Calculated properties

RuCo$_3$ (space group R$\bar{3}$m, no. 166) / DFT-PBEsol (remark: doubtful) / net magnetic moment 1.04 μB per atom
ordered GaTe$_{0.5}$Se$_{0.25}$S$_{0.25}$, two-dimensional crystal, -1.2% biaxial strain in its plane / SCAN (remark: doubtful) / electron affinity 3.64 eV
MgMnS$_2$ (space group C2/m, no. 12), +1.5% shear strain between [001] and [010] / DFT-PBE / mean distance to the nearest neighbour 2.441 Å / shortest distance from Mn to its first shell of neighbours 2.397 Å / longest distance from Mn to its first shell of neighbours 2.581 Å
ZrSi$_3$O$_8$ (space group Fmm2, no. 42) / DFT-r2SCAN (remark: doubtful) / hole mass (harmonic mean over directions) 2.004 m_e
ScGa$_3$ (space group Pm$\bar{3}$m, no. 221), on the lattice of LuGa3 / SCAN / density of states within about 0.2 eV of the Fermi level 0.411 states/eV per atom / mean Fermi velocity 6.894 10⁵ m/s
ZrMoN$_2$ (space group P$\bar{6}$m2, no. 187), -1.5% biaxial strain in the (0001) plane / DFT-PBEsol / strain normal to the (0001) plane 0.873 %
NbTiIr$_4$ (space group F$\bar{4}$3m, no. 216) / PET-MAD-S 1.6 (machine-learned potential) / volume 16.0 Å³ per atom
NaBi$_3$ (space group Pm$\bar{3}$m, no. 221) / DFT-PBEsol / lowest optical phonon at the zone centre (negative if imaginary) 42.14 cm⁻¹
Ba$_4$SnZr$_5$O$_{15}$ (space group Cmmm, no. 65) / DFT-PBEsol (remark: doubtful: it includes the strain energy of another functional's geometry) / formation energy -3.32 eV per atom
NbTi$_5$O$_{12}$ (space group C2/m, no. 12) / rVV10 (remark: doubtful: the average over energy may be far from the value at the Fermi level itself, and can even change the other way) / density of states within about 0.4 eV of the Fermi level 0.277 states/eV per atom
ordered Ba$_{0.5}$Sr$_{0.5}$ZrO$_3$ (space group Fm$\bar{3}$m, no. 225) / DFT-PBEsol / volume 14.4 Å³ per atom
BaCaF2Br2 (space group R3m) / LAK / mean electron effective mass 0.48 electron masses